Simulation summary

GGA-PBEsol run on PdCo4 (space group I4/m) finished: density = 10.04 g/cm³, mean distance to the nearest neighbour = 2.430 Å, lattice constant a = 5.627 Å, lattice constant c = 3.576 Å, mean distance from the Pd site to its 12 nearest neighbours = 2.540 Å
rVV10 run on S6 Sn1 Ta2 (space group P-1, triclinic) finished: density = 5.311 g/cm³, mean distance to the nearest neighbour = 2.426 Å, lattice constant a = 7.235 Å, lattice constant b = 7.507 Å, lattice constant c = 8.091 Å